Crystal; System; Method; Remark; Share of sites whose stable charge is +1 [%]; Share of sites whose stable charge is -1 [%]; Share of sites whose stable charge is 0 [%]
H_O in low-density a-InGaZnO4 (4.75 g/cm³); 24 sampled sites that can trap electrons, Fermi level at the conduction band minimum; hybrid DFT (HSE06); "a learned potential made the glass; not checked against measurements"; 79; 17; 4